LDA+U predicts that tetragonal Ti2SrSnO6 (P4/mmm, No. 123) (remark: doubtful) has a hole effective mass (harmonic mean over directions) of 0.777 m_e.

DFT-PBE predicts that cubic K3PBr6 (Fm-3m, No. 225) has a ρ of 2.831 g/cm³, an average nearest-neighbor distance of 2.923 Å, a lattice constant a of 11.38 Å and an average K-site bond length (first coordination sphere) of 3.847 Å.

PBE+U predicts that orthorhombic Sn2CoNa2O6 (Fdd2, No. 43) has a lattice constant a of 7.837 Å, a cell length b of 22.45 Å and a cell length c of 8.396 Å.

RPBE gives a 2D slab of ZrNBr (zirconium nitride bromide) (isotropic in-plane strain of +1%) an electron affinity (EA) of 4.7 eV.

optB88-vdW predicts that rhombohedral Al2GaB2N5 (R3m, No. 160) (under uniaxial strain of -3.6% in the [0001] direction) has a calculated direct gap Eg,dir of 3.965 eV.

DFT-PBEsol gives α-aluminum(III) oxide (R-3c, No. 167) (under an applied pressure of 5 GPa) a relative volume variation of -1.941 %.

HSE06@PBE predicts that a 2D slab of WSSe (isotropic in-plane strain of +0.5%) has an ionization energy of 5.5 eV.

SevenNet-0 (machine-learned potential) gives trigonal NbTiC (P3m1, No. 156) a V/N of 14 Å³ per atom.